SrAlPbH [P3m1, No. 156] by r2SCAN meta-GGA → density 5.80 g/cm³, energy above competing phases -10 meV/atom, cohesive energy 3.10 eV/atom
KAuCl3 [I4/mmm, No. 139] by r2SCAN+rVV10 → volume 27.5 Å³/atom
BaCr2Sb2 [I4/mmm, No. 139] by r2SCAN+rVV10 → formation energy -0.51 eV/atom
BaSrHg2O4 [R-3m] by HSEsol → magnetic moment 0.00 μB/atom
V2WRu9 [R3m] by r2SCAN meta-GGA → bulk modulus 301 GPa
Na4FeBi4As [I4/mmm, No. 139] by DFT (PBE) → formation energy -0.27 eV/atom
EuTaO2N [Pmma] by r2SCAN meta-GGA → density 9.63 g/cm³, energy above competing phases 21 meV/atom, cohesive energy 6.78 eV/atom, states at Fermi level 0.32 per eV per atom
K2PdBi2 [Cmcm, No. 63] by HSE06 hybrid DFT → computed band gap 0.67 eV
RbClO4 [I41/amd, No. 141] by HSE06 hybrid DFT → computed band gap 7.64 eV
KCaGeS3 [Cm, No. 8] by r2SCAN meta-GGA → magnetic moment 0.00 μB/atom
Zr5Ir3B [P63/mcm, No. 193] by r2SCAN meta-GGA → volume 17.7 Å³/atom
KPt4As [Cmcm, No. 63] by r2SCAN meta-GGA → magnetic moment 0.00 μB/atom